Simulation summary

Formula & Space group & Functional & Volume [Å³ per atom] \\
\hline
ordered Ge$_{0.5}$Si$_{2.5}$N$_{4}$ & I-4 & PET-MAD-S 1.6 (machine-learned potential) & 9.8 \\